Calculated properties

Ga₅AlN₆ (P31m, No. 157), C atom occupying a N lattice site (site 1 of 3), with 16.7% carbon | HSEsol | calculated widest band gap in the vicinity of the Fermi level 2.917 eV | calculated ε(lowest unoccupied) − ε(highest occupied) 0.000 eV
TaNbN2 (Cmc21), Ti substituting for Ta, 1 in 8 | GGA-PBE | calculated ε(lowest unoccupied) − ε(highest occupied) 0.000 eV
GeSe₂(100) surface (Fdd2, No. 43), 6.9 Å thick film | HSE06@PBE | ionization potential 5.76 eV
LuNbO₄ (P2/c, No. 13) | r²SCAN | unit-cell parameter a 5.058 angstrom | b lattice parameter 5.361 angstrom | lattice constant c 5.257 angstrom
cubic K2SiF6 (Fm-3m), Rb substituting for K, 1 in 8 | r²SCAN | unit-cell parameter a 8.068 angstrom | ⟨dNN⟩ (dopant site, 12-fold coordination) 2.916 angstrom | volumetric strain based on volume per atom 1.994 %
ordered AlAs₀.₂Sb₀.₂P₀.₆ (Pm, No. 6) | GGA-PBEsol | mass density 3.129 g/cm^3 | mean nearest-neighbour (NN) spacing 2.407 angstrom | unit-cell parameter a 6.911 angstrom | b lattice parameter 4.002 angstrom | lattice constant c 16.45 angstrom | cell angle beta (conventional cell) 98.00 degrees
SrF2, (111) film, about 10 Å thick, with H for the outermost F | revPBE+D3(BJ) | ionization potential 5.59 eV
SiGeO4 (C2221) | MACE-MPA-0+D3(BJ) (machine-learned potential) | SiO₂–GeO₂ mixing energy (P41212 endmembers as reference) 10.63 meV/atom